Calculated properties

r²SCAN+rVV10 gives RuO4 adsorbed on clean amorphous Al2O3 (1.11 nm² surface unit cell) (remark: one patch of a glass that a learned potential made) a shortest distance from the molecule's O to the surface's Al of 1.81 Å, a shortest distance from the molecule's Ru to the surface's O of 2.03 Å, an elongation of the molecule's most stretched Ru-O bond on adsorption of 9 % and a net Bader charge of the adsorbed molecule of -0.44 e.